First-principles data

Crystal, Symmetry, Functional, Wavelength (dip in reflectance) [nm], Reflectance (dip in reflectance) [%]
LaSc₂Ge₄, "Immm, orthorhombic", r²SCAN, 530, 42
Y₂Pt₉Sb, "P4/mmm, tetragonal", r²SCAN, 660, 51
Ba2Rh2GeSi, P4mm, r²SCAN+rVV10, 480, 30
TlCePdSe₃, "P2₁/m, monoclinic", r²SCAN+rVV10, 440, 28
Ba3Ru4Ga4, I-43m, r²SCAN, 520, 36
Sc2Rh2Zn, Immm, r²SCAN, 510, 47
Zr₄C₂Te, "R3̄m, rhombohedral", r²SCAN, 470, 33
Sr₃AuSn₃Bi₂, "P6̄2m, hexagonal", r²SCAN+rVV10, 740, 44
IrPdIn₂, "Fm3̄m, cubic", r²SCAN, 450, 33
Pd₂HfGa, "P6₃/mmc, hexagonal", r²SCAN, 610, 27
ordered Hf₀.₁₂₅Ti₀.₈₇₅N, "Fm3̄m, cubic", r²SCAN, 420, 9
BaMg2Al2, I4/mmm, r²SCAN, 480, 48
ordered Sn₀.₁₂₅Ge₀.₈₇₅, "P4̄3m, cubic", r²SCAN, 490, 42
CaAc₂Si₂, "P4/mbm, tetragonal", r²SCAN, 480, 44
Ac₂Au₄ZnSi₃, "P4̄m2, tetragonal", r²SCAN, 650, 46
Sc₄Ni₂PdZn, "R3̄m, rhombohedral", r²SCAN, 420, 35
Ca₂InGa₂, "Cmmm, orthorhombic", r²SCAN, 430, 49
Mg₂Ir₃Zn₆, "C2/m, monoclinic", r²SCAN, 510, 43
InSn₂, "I4/mmm, tetragonal", r²SCAN, 740, 82
BaCuBi₂, "P4/nmm, tetragonal", r²SCAN+rVV10, 540, 27
Ag2ZrIn, P4mm, r²SCAN, 550, 43
ZnAs, "Imm2, orthorhombic", r²SCAN, 450, 33
BaIn₃Bi, "I4mm, tetragonal", r²SCAN+rVV10, 470, 58
In₂Bi, "Cmcm, orthorhombic", r²SCAN+rVV10, 630, 73